* hydroxylated α-cristobalite SiO2(101) (single silanols, 4.9 OH/nm²), reaction O-H* + BH3 → O-BH2* + H2 (first ligand exchange), 1.63 nm² cell: HSE06-D3(BJ)//r2SCAN+rVV10 (remark: r2SCAN+rVV10 missed its lab check on barriers) activation energy from the adsorbed state 0.94 eV, ΔE‡ relative to separated reactants -0.02 eV, reverse barrier from the adsorbed products 1.37 eV